DFT results

Q: What does DFT-r2SCAN give for K2ZnGe2O6 in C2221?
A: The pressure coefficient of the band gap dE_g/dP is 59.1 meV/GPa, the theoretical hydrostatic deformation potential of the gap (dE_g/dlnV) is -2.71 eV, the theoretical direct band gap deformation potential ∂Eg,dir/∂ln V is -2.71 eV and the K is 45.9 GPa.

Task: estimate the DFT-r2SCAN result for Zr2TaMn in P4mm.
Answer: ε′(633 nm) -0.07 and ε″(633 nm) 27

Task: estimate the r2SCAN+rVV10 result for Tl2Cu2AuBr6 in P-1.
Answer: Cu–Br nearest-neighbor distance 2.33 Å, Au–Br nearest-neighbor distance 2.56 Å and Tl–Au nearest-neighbor distance 3.33 Å

Q: What does DFT-r2SCAN give for Y2ZnGa in P4/mmm?
A: The B0 is 69 GPa.